Formula & Space group & Theory & ΔH$_{f}$ [eV/atom] \\
\hline
Lu2MoO6 & C2/c & HSE06 hybrid DFT & -2.96 \\